First-principles data

When GaRh2U2 (space group P4/mbm, #127) is calculated with WC, the density of states within about 0.2 eV of the Fermi level is 2.168 states/eV per atom, the spin polarisation near the Fermi level is 48.52 % and the largest spin moment on one atom is 1.108 μB.

We ran SG4 on Ba2ZnPBi (space group Cmc2_1, #36) (remark: doubtful: it includes the strain energy of another functional's geometry) and found that its formation energy is -0.78 eV per atom.